Calculated properties

crystal  symmetry  method  result
ordered PtTe<sub>1.5</sub>S<sub>0.5</sub>  C2/m, no. 12  r²SCAN+rVV10  field gradient Vzz (S) -7.02 ×10²¹ V/m²; field gradient's asymmetry (S) 0.09; quadrupole coupling size (S) 11.8 MHz; highest NQR line (S) 5.90 MHz
MnP-type ruthenium monophosphide  -  r²SCAN  field gradient Vzz (Ru) 6.62 ×10²¹ V/m²; field gradient's asymmetry (Ru) 0.74; quadrupole coupling size (Ru) 73.7 MHz; highest NQR line (Ru) 20.4 MHz; field gradient Vzz (P) -5.77 ×10²¹ V/m²; field gradient's asymmetry (P) 0.47
Ba<sub>2</sub>RhN  P4/mmm, no. 123  r²SCAN+rVV10  field gradient Vzz (N) -3.62 ×10²¹ V/m²; field gradient's asymmetry (N) 0.00; quadrupole coupling size (N) 1.79 MHz; highest NQR line (N) 1.34 MHz
Sc<sub>2</sub>FeGeSi  C2/m, no. 12  r²SCAN  field gradient Vzz (Si) 2.47 ×10²¹ V/m²; field gradient's asymmetry (Si) 0.21
Hf<sub>3</sub>Co<sub>2</sub>Ni  Cmmm, no. 65  r²SCAN  field gradient Vzz (Co) -0.20 ×10²¹ V/m²; field gradient's asymmetry (Co) 0.90; quadrupole coupling size (Co) 1.99 MHz; highest NQR line (Co) 0.388 MHz; field gradient Vzz (Ni) -0.45 ×10²¹ V/m²; field gradient's asymmetry (Ni) 0.02
YSc<sub>2</sub>Se  Cmcm, no. 63  r²SCAN  field gradient Vzz (Se) -5.14 ×10²¹ V/m²; field gradient's asymmetry (Se) 0.46
ordered Ta<sub>0.5</sub>Nb<sub>0.5</sub>Mo  P4/mmm, no. 123  r²SCAN  field gradient Vzz (Ta) 0.69 ×10²¹ V/m²; field gradient's asymmetry (Ta) 0.00; quadrupole coupling size (Ta) 52.7 MHz; highest NQR line (Ta) 11.3 MHz; field gradient Vzz (Nb) -0.42 ×10²¹ V/m²; field gradient's asymmetry (Nb) 0.00
V<sub>3</sub>Cr  R-3m, no. 166  r²SCAN  field gradient Vzz (Cr) -1.20 ×10²¹ V/m²; field gradient's asymmetry (Cr) 0.00; quadrupole coupling size (Cr) 4.35 MHz; highest NQR line (Cr) 2.18 MHz